Calculated properties

- KPbBi [P6<sub>3</sub>mc]: HSE theoretical band gap 0.37 eV
- Ag5Cu2 [R-3m], (11-20) surface, 5.6 Å film: GGA-PBEsol work function 4.32 eV